First-principles data

formula	system	method	remark	stable charge state at the a-InGaZn4O7 VBM [e]	q(EF = E_CBM), a-InGaZn4O7 [e]
V_O + 2 H near the a-Al2O3/a-InGaZn4O7 interface	within non-crystalline Al2O3, 0.7 Å from interface no. 1	HISS	one site in one model; shallow levels aren't counted; the passivant doesn't stay bonded at the defect; includes a wider rearrangement of the stack	4	2